Within HSEsol, neutral Cr on the Mo site (CrMo) in CrMoC (P3m1) (27-site supercell) is found to have a density of states within about 0.4 eV of the Fermi energy of 0.502 states/eV per atom.
Ge₁₅C (P1) was studied in LDA, where its density of states within about 0.4 eV of the Fermi energy equals 0.070 states/eV per atom.
Hf₄Mg₄SbAs₃ (Amm2) was studied in BLYP, where its density of states within about 0.4 eV of the Fermi energy equals 0.407 states/eV per atom.
Within SCAN, the neutral Se vacancy (VSe) (6-fold site) in ZrSc₆Se₈ (I4/mmm) (30-site supercell) is found to have a density of states within about 0.4 eV of the Fermi energy of 0.565 states/eV per atom.
Within HSE06, PtRhScY (P4mm) is found to have a density of states within about 0.4 eV of the Fermi energy of 0.437 states/eV per atom.
Within HSE06, BiPtBa (P6̄m2) is found to have a density of states within about 0.4 eV of the Fermi energy of 0.539 states/eV per atom.
Li incorporated on the Cu sublattice (LiCu) (site 1 of 2) in Cu₃BaO₄ (Cmmm) (dopant: Li, 16.7%) was studied in PBEsol (remark: doubtful: the moment doesn't fit the electron count, so bands are partly filled on this k-mesh), where its density of states within about 0.4 eV of the Fermi energy equals 0.310 states/eV per atom, its spin polarization near the Fermi level equals 17.42 %, its total magnetic moment per cell equals 1.553 Bohr magnetons and its maximum atom-resolved spin moment equals 0.332 Bohr magnetons.
Within PBEsol, neutral Co on the Ru site (CoRu) in CoRuMgSi (F4̄3m) (32-site supercell) is found to have a density of states within about 0.4 eV of the Fermi energy of 0.630 states/eV per atom.
Within PBEsol, Pd₂LaCd (R3̄m) is found to have a density of states within about 0.4 eV of the Fermi energy of 0.480 states/eV per atom.
Within OFR2, Pd₃Ag₂Hg₄ (Fmm2) is found to have a density of states within about 0.4 eV of the Fermi energy of 0.340 states/eV per atom.
Within v2-sregTM, Cr incorporated on the Mo sublattice (CrMo) (6-fold site) in MoHfCN (P31m) (dopant: Cr, 16.7%) is found to have a density of states within about 0.4 eV of the Fermi energy of 0.441 states/eV per atom.
Within r2SCAN, AlPd₃ (I4/mcm) is found to have a density of states within about 0.4 eV of the Fermi energy of 0.518 states/eV per atom.